Calculations on the (10-10) surface of Sc2Zn2O5 (space group P-3m1) (11.0 Å film) with HISS yield an ionization potential of 7.2 eV.
Calculations on BiKSSe(11-20) (space group #160) (6.2 Å thick film) with LDA yield an ionization potential of 4.7 eV.
With HISS, we obtain for ScAsSe(001) (space group #62) (18.1 Å thick film) an ionization potential of 5.2 eV.
With HSE06+D3, we obtain for a sheet of Mo₂SSeTe₂ (space group #8) (2-layer-thick film) (remark: doubtful) an ionization potential of 5.5 eV.
With r2SCAN, we obtain for Ag₂TeI₄(100) (space group #87) (8.0 Å thick film) an ionization potential of 6.2 eV.
With TM, we obtain for In₅NP₃As(11-20) (space group #160) (4.1 Å thick film) an ionization potential of 5.4 eV.
With rVV10, we obtain for a sheet of β-arsenic tritelluride (1L) an ionization potential of 5.1 eV.
Calculations on a (001) film of ZnWO4 (about 8 Å thick ({101} on the underlying tetragonal axes), with S for the outermost O) with HSE12 yield an ionization potential of 7.5 eV.